Within r²SCAN-L, HfZr2PdNi3Sb4 (Pm) (-1.6% isotropic strain within the (001) plane) is found to have an average DOS within approximately ±0.4 eV of the Fermi level of 0.475 states/eV per atom.